Compound & Space group & Case & Functional & Electronic DOS in a window of about ±0.4 eV centered on the Fermi energy [states/eV per atom] \\
\hline
Ga3Pt4La2Si & C222, no. 21 & - & BLYP & 0.534 \\
Ca3Cu2Zn2Sb4 & P-3m1 & - & r²SCAN+D3(BJ) & 0.069 \\
Al3Pt2 & P-3m1, no. 164 & W_Al center (11-fold site), substitution level 1/27 & r2SCAN & 0.216 \\
Pt5Ba8 & Amm2, no. 38 & neutral V_Ba center (4-fold site), 26 atoms/cell & PBEsol & 0.597 \\
Zn3Ni2PtZr3 & P31m, no. 157 & neutral V_Zr center, 27 atoms/cell & r²SCAN+rVV10 & 0.658 \\
TaSe2 (tantalum diselenide) & Cm, no. 8 & - & r²SCAN+D3(BJ) & 0.628 \\
A15 AuTa3 & Pm-3n, no. 223 & Cr_Au center, substitution level 1/8 & r2SCAN & 0.962 \\
Ir4La3P4 & Immm, no. 71 & neutral La_i center, 33 atoms/cell & PBEsol & 0.461 \\